First-principles data

Within HSE06 with spin–orbit coupling, SrBiO3 (space group C2/c) is found to have a undoped Seebeck coefficient (best conducting, 900 K) of -398 μV/K, a undoped Seebeck coefficient (second, 900 K) of -179 μV/K and a undoped Seebeck coefficient (third, 900 K) of -355 μV/K.
AgGaP2S6 (space group C2) was studied in r²SCAN with spin–orbit coupling, where its undoped Seebeck coefficient (best conducting, 900 K) equals -392 μV/K, its undoped Seebeck coefficient (second, 900 K) equals -142 μV/K and its undoped Seebeck coefficient (third, 900 K) equals -558 μV/K.
K5AuAs2 (space group P63/mmc) was studied in HSE06 with spin–orbit coupling, where its undoped Seebeck coefficient (600 K) equals -735 μV/K and its undoped Seebeck coefficient (900 K) equals -505 μV/K.
monoclinic InSb2S4F (space group C2/m) was studied in HSE06 with spin–orbit coupling, where its undoped Seebeck coefficient (best conducting, 900 K) equals -588 μV/K, its undoped Seebeck coefficient (second, 900 K) equals -904 μV/K and its undoped Seebeck coefficient (third, 900 K) equals -156 μV/K.
monoclinic BaSn2S3 (space group P21/m) was studied in r²SCAN with spin–orbit coupling, where its undoped Seebeck coefficient (900 K) equals -98 μV/K.
Within r²SCAN with spin–orbit coupling, hexagonal PrCuSn (space group P63/mmc) (remark: The undoped crystal's own electrons and holes change the coefficient by 10 μV/K or more up to 10²¹ per cm³ at 300 K, up to 10²¹ at 600 K and up to 10²¹ at 900 K, and the second set's often at heavier doping and lower temperature too. Those values, of which some even have their sign reversed, hang on the overlap, and on giving electrons and holes the same relaxation time. r2SCAN can close a real gap. In the DFT code and without spin-orbit coupling, HSE06 gives these bands no gap) is found to have a undoped Seebeck coefficient (300 K) of -6 μV/K, a undoped Seebeck coefficient (600 K) of -14 μV/K and a undoped Seebeck coefficient (900 K) of -21 μV/K.
Within r²SCAN with spin–orbit coupling, orthorhombic ordered AgGe0.5Si0.5Te2 (space group Fmm2) (remark: The undoped crystal's own electrons and holes change the coefficient by 10 μV/K or more up to 10¹⁸ per cm³ at 300 K, up to 10¹⁹ at 600 K and up to 10²⁰ at 900 K, and the second set's often at heavier doping and lower temperature too. Those values, of which some even have their sign reversed, hang on the gap, and on giving electrons and holes the same relaxation time. r2SCAN usually makes a gap too narrow. HSE06 gives these bands a gap of 0.41 eV) is found to have a undoped Seebeck coefficient (300 K) of -31 μV/K, a undoped Seebeck coefficient (600 K) of -22 μV/K and a undoped Seebeck coefficient (900 K) of -36 μV/K.
Within r²SCAN with spin–orbit coupling, rhombohedral NdZnPO (space group R-3m) is found to have a undoped Seebeck coefficient (a, 900 K) of 166 μV/K and a undoped Seebeck coefficient (c, 900 K) of -734 μV/K.